{"compound": "H-passivated Si(111) (initially one H per top-layer Si) with HF added at a coverage of 0.9 nm⁻²", "system": "recoil ejection of SiF from the surface, whole SiF group kicked along the outward surface normal, 3 Si–Si bonds to the surface, group's Si atom 1.63 Å below the topmost atom, 1.15 nm² cell, 0 K", "method": "r2SCAN molecular dynamics", "remark": "this method missed its lab check on differences between elements' cohesive energies; the threshold for a recoil of one of its atoms alone could be quite different", "threshold recoil energy [eV]": 8.79, "recoil-threshold to frozen-atom-removal energy ratio": 1.33}